Calculations on Hf2SiGe [Pmmm] with PW91 yield a cell volume per atom of 18.6 Å³ per atom. Calculations on Sn3GeO8 [C2/m] (+4.5% biaxial strain in the (010) plane, other dimensions held) with DFT-PBEsol yield an average nearest-neighbor distance ⟨dNN⟩ of 2.016 Å, a smallest first-neighbour distance of tin of 2.061 Å and a first-shell Sn bond distance (max.) of 2.194 Å. Calculations on orthorhombic SnMo₃Te₈ [Pmm2] with rev-vdW-DF2 yield a density of states within about 0.4 eV of the Fermi energy of 0.386 states/eV per atom. Calculations on tetragonal Ti₂ZrN₃ [I4/mmm] with DFT-PBEsol yield a density of states within about 0.2 eV of the Fermi energy of 0.373 states/eV per atom. Calculations on tetragonal TaTiVC₃ [I4mm] (ε_biax = +1.6% in the (001) plane, all other strains zero) with DFT-PBE yield a calculated Eg of 0.00 eV. Calculations on cubic InSrPb₂O₆ [Fm3̄m] with SevenNet-l3i5 (machine-learned potential) yield a formation energy of -0.87 eV atom⁻¹. With r²SCAN+rVV10, we obtain for rhombohedral Cu₂ReCl₆ [R3̄] (remark: not the ground state) a directionally averaged hole effective mass (harmonic mean) of 2.105 m_0 and a maximum local spin moment of 1.732 Bohr magnetons. Calculations on orthorhombic HfSiO₄ [Pmc2₁] with WC yield a calculated Eg of 4.89 eV. In experiments on HfSiO4 (amorphous), the band gap is 6.0 eV. Calculations on filled skutterudite Fe₄CaSb₁₂ with SevenNet-0 (machine-learned potential) yield a cell volume per atom of 22.9 Å³ per atom. Calculations on orthorhombic NiPtFeMn [Pmmm] with DFT-PBEsol (remark: not the ground state) yield a formation energy of -0.10 eV atom⁻¹. With DFT-PBEsol, we obtain for orthorhombic ordered Mg₀.₅Zn₀.₅Se [Imma] a cell volume per atom of 19.3 Å³ per atom. With MACE-MPA-0 (machine-learned potential), we obtain for trigonal GaSc₂N₃ [P3̄m1] ((0001) biaxial strain, ε = -2.25%) (remark: without LO-TO splitting) a highest optical phonon frequency at Γ of 652 cm^-1. With DFT-PBE, we obtain for an ultrathin sheet of ZnH₂O₂ a CBM depth below vacuum of 1.65 eV. With DFT-PBE, we obtain for rhombohedral PtCrK₄F₁₂ [R3̄m] ((0001) biaxial strain, ε = +1%) a cell parameter a of 6.047 Å, a c of 29.10 Å, a ρ_calc of 3.413 g/cc, an average nearest-neighbor distance ⟨dNN⟩ of 2.143 Å, a smallest first-neighbour distance of fluorine of 1.844 Å and a first-shell F bond distance (max.) of 1.963 Å. With SevenNet-l3i5 (machine-learned potential), we obtain for orthorhombic NiPdGe₂ [Pmc2₁] a cell volume per atom of 15.1 Å³ per atom. With DFT-PBE, we obtain for trigonal Ga₅In₃N₄As₄ [P3m1] a cell volume per atom of 19.2 Å³ per atom.